Q: What does B2GP-PLYP-D3(BJ)//ωB97X-D3(BJ) give for the gas-phase dissociative ionization e⁻ + In(NHMe) → In⁺ + NHMe + 2 e⁻ (remark: not checked against measurements)?
A: The thermochemical threshold at 0 K is 8.48 eV.

Q: What does CCSD(T)//ωB97X-D3(BJ) give for the gas-phase ion-pair formation e⁻ + InMe(nPr) → InMe⁻ + nPr⁺ (rearranged) + e⁻ (remark: not checked against measurements)?
A: The thermochemical threshold at 0 K is 8.02 eV.

Task: estimate the B2GP-PLYP-D3(BJ)//ωB97X-D3(BJ) result for the gas-phase dissociative ionization e⁻ + In(iPr-fmd)2 → In(iPr-fmd) + iPr-fmd⁺ (rearranged) + 2 e⁻ (iPr-fmd: N,N'-diisopropylformamidinato) (remark: not checked against measurements).
Answer: thermochemical threshold at 0 K 7.14 eV

Q: What does r2SCAN-D4//ωB97X-D3(BJ) give for the gas-phase dissociative electron attachment e⁻ + Sn(CH2SiMe3)Cl3 → SnCl3 + CH2SiMe3⁻ (remark: not checked against measurements)?
A: The thermochemical threshold at 0 K is 2.01 eV.